Calculations on tetragonal ordered CsCaSb0.25P0.25As0.5 (I4mm) with LDA yield an average electron effective mass of 0.30 m₀.
Calculations on Ca2TiPtO6 (I4/m) with LAK (remark: doubtful) yield an average electron effective mass of 0.43 m₀.